First-principles data

According to DD-PBE0, O vacancy in amorphous Ga–Zn–O with a cation ratio Ga:Zn of 1:5 (remark: a learned potential made the glass; not checked against measurements) has a SD across samples of the long-range migration barrier (from the deepest site), charge +2 of 0.12 eV.